DFT results

| formula | space group | case | functional | remark | result |
|---|---|---|---|---|---|
| wurtzite GaN | P63mc | interstitial Ru, charge +1, spin 1/2, about Cs symmetry, nucleus: Ga with 4 N at 1.84 to 2.14 Å and 1 Ru at 2.28 Å, 2.28 Å from the atom with the most spin, mean of 2 alike | r²SCAN on HSE06 geometries | this charge is never the stable one | ⁶⁹Ga quadrupole coupling constant -68.5 MHz; integrated spin magnetization in the atom's Voronoi volume 0.002 electrons |
| β-Ga2O3 | C2/m | Al on Ga's site next to Be on Ga's site, charge 0, spin 1/2, on the Ga site with 4 O at a mean 1.84 Å and the Ga site with 6 O at a mean 2.00 Å, about C1 symmetry, nucleus: Ga with 6 O at 1.92 to 2.08 Å, 2.08 Å from the atom with the most spin, the higher in isotropic coupling's size of 2 such | r²SCAN on HSE06 geometries | - | ⁶⁹Ga quadrupole coupling constant 17.5 MHz; integrated spin magnetization in the atom's Voronoi volume -0.007 electrons |
| HfZrO4 | Pc | Ga on Hf's site next to N on O's site, polar orthorhombic phase, Hf and Zr in alternate (001) planes, charge -1, spin 1/2, on the O site with 2 Hf and 1 Zr at a mean 2.11 Å, about C1 symmetry, nucleus: Ga with 1 N at 1.95 Å and 5 O at 2.00 to 2.15 Å, part of the defect, 1.95 Å from the atom with the most spin | DFT-HSE06 | this charge is never the stable one | ⁶⁹Ga quadrupole coupling constant -27.2 MHz; asymmetry parameter η 0.46; integrated spin magnetization in the atom's Voronoi volume -0.006 electrons; site-projected net spin of s character (PAW sphere) -0.009 electrons; net p-electron spin within the atom's projector augmented-wave sphere -0.007 electrons; d-orbital spin population in the atom's PAW sphere 0.005 electrons |